Calculated properties

We ran HSE06 on Tl6PbBr8 [R-3] and found that its theoretical band gap is 3.62 eV. When GaSiO$_{2}$N [C2/m, No. 12] is calculated with HSE06, the theoretical band gap is 5.07 eV. When InGaGeAs$_{2}$ [Imm2, No. 44] is calculated with HSE06, the theoretical band gap is 0.63 eV. We ran r2SCAN+rVV10 on AgInSnSe4 [I-4] and found that its theoretical band gap is 1.03 eV. In the lab, AgInSnSe4 (tetragonal) shows a band gap of 0.94 eV.